r2SCAN predicts that As_O in double perovskite NbCoSr2O6 (#225) (site fraction 1/24) has a substitutional energy of 7.69 eV.